Computed values

Compound & Case & Theory & Internuclear separation of the reacting Hf–C bond in the first reactant [angstrom] & MBO of the reacting Hf–C bond in reactant 1 & Hf partial charge in the first reactant (Hirshfeld scheme) [e] & Length of the reacting Si–N bond in the second reactant [angstrom] & Mayer bond order (MBO) of the reactive Si–N bond in the second reactant & Hirshfeld charge of the silicon atom in the second reactant [e] \\
\hline
gas-phase reaction Hf(CH3O)(MeCp)2(CH3) + Si(NH2)4 → Hf(CH3O)(MeCp)(CH3)(NH2) + Si(NH2)3(cyclo[C(CH3)CHCHCHCH]) & second reactant: a molecular model of an amino group; surface modeled: silicon nitride & ωB97X-D3(BJ) & 2.50 & 1.63 & 0.56 & 1.72 & 1.18 & 0.46 \\